{"compound": "Mg4ZnO5", "space_group": "I4/m", "method": "r2SCAN+D3(BJ)", "calculated band gap [eV]": 4.20}
{"compound": "ZrIr2", "space_group": "Cmmm", "system": "on the lattice of TiIr2", "method": "DFT-r2SCAN", "density of states within about 0.2 eV of the Fermi level [states/eV per atom]": 0.492}
{"compound": "Al3GaTiO8", "space_group": "Cm", "method": "DFT-r2SCAN", "remark": "doubtful", "mean electron mass [m_e]": 2.11}
{"compound": "MgHg2Zn3S6", "space_group": "P3m1", "method": "MACE-MPA-0+D3(BJ) (machine-learned potential)", "shear modulus (Hill average) [GPa]": 19.78, "Young's modulus (Hill average) [GPa]": 53.90, "elastic constant C11 [GPa]": 90.83, "elastic constant C12 [GPa]": 53.39, "elastic constant C13 [GPa]": 44.93, "elastic constant C33 [GPa]": 120.9}
{"compound": "TaNb2W2Mo", "space_group": "Amm2", "method": "DFT-r2SCAN", "lattice constant a [Å]": 3.212, "lattice constant b [Å]": 4.534, "lattice constant c [Å]": 13.81, "density [g/cm³]": 13.71, "mean distance to the nearest neighbour [Å]": 2.759}
{"compound": "WV3S6Te2", "space_group": "P3m1", "method": "HSE12s", "largest spin moment on one atom [μB]": 1.486}
{"compound": "BaZn2GaGe", "space_group": "I-4m2", "method": "MS-PBEl", "energy of formation [eV/atom]": -0.34}
{"compound": "CsZn4P2As", "space_group": "P4/mmm", "method": "DFT-PBEsol", "remark": "doubtful: differences from other cells or methods may come from unequal k-meshes, smearings or other settings", "elastic constant C11 [GPa]": 99.55, "elastic constant C12 [GPa]": 18.94, "elastic constant C13 [GPa]": 23.71}
{"compound": "NbSiAs", "space_group": "P4/nmm", "method": "r2SCAN+SOC", "density of states within about 0.2 eV of the Fermi level [states/eV per atom]": 0.182}
{"compound": "Y3BiO", "space_group": "Pm-3m", "method": "TPSS", "density of states within about 0.4 eV of the Fermi level [states/eV per atom]": 0.990}
{"compound": "Ag5Mg", "space_group": "R32", "method": "DFT-HSE06", "density of states within about 0.2 eV of the Fermi level [states/eV per atom]": 0.240}
{"compound": "ordered Mg0.75Cd0.25Te", "space_group": "P-43m", "method": "DFT-r2SCAN", "lowest optical phonon at the zone centre (negative if imaginary) [cm⁻¹]": 46.27, "mean lattice thermal conductivity at 300 K [W/(m K)]": 7.733, "mean lattice thermal conductivity at 300 K with a single isotope of each element [W/(m K)]": 7.972}
{"compound": "SrLaAuGa", "space_group": "F-43m", "method": "DFT-r2SCAN", "remark": "without LO-TO splitting", "top optical phonon [cm-1]": 131}
{"compound": "In4AlAs5", "space_group": "I-4m2", "method": "DFT-PBEsol", "elastic constant C44 [GPa]": 37.47, "Poisson's ratio (Hill average)": 0.291, "Vickers hardness (empirical estimate) [GPa]": 4.289, "longitudinal speed of sound in a polycrystal [km/s]": 4.265, "transverse speed of sound in a polycrystal [km/s]": 2.317, "elastic Debye temperature [K]": 256.5}
{"compound": "CaHgCl2", "space_group": "R-3m", "system": "+1.12% shear strain between [0001] and [11-20]", "method": "PET-OMat-S (machine-learned potential)", "energy relative to the unstrained cell [meV/atom]": 0.000}
{"compound": "Sr2Sc3InO8", "space_group": "Cm", "system": "+0.75% biaxial strain in the (100) plane", "method": "SevenNet-0 (machine-learned potential)", "lowest optical phonon at the zone centre (negative if imaginary) [cm⁻¹]": 75.56}